The magnesium–tantalum complex (Mg_Zr–Ta_Zr) in monoclinic ZrO2 (charge 0, spin 1/2, about C1 symmetry, nucleus: Zr with 7 O at 2.03 to 2.27 Å, 2.2 Å from the atom with the most spin) was studied in HSE06 hybrid DFT (remark: this charge is never the stable one; the isotropic part is numerically unsure by about 3 MHz; the isotropic part lacks core polarization), where its ⁹¹Zr principal hyperfine coupling constant of smallest magnitude equals 10.3 MHz, its ⁹¹Zr principal hyperfine coupling constant of intermediate magnitude equals 10.6 MHz and its zirconium-91 principal hyperfine coupling (largest in magnitude) equals 12.4 MHz.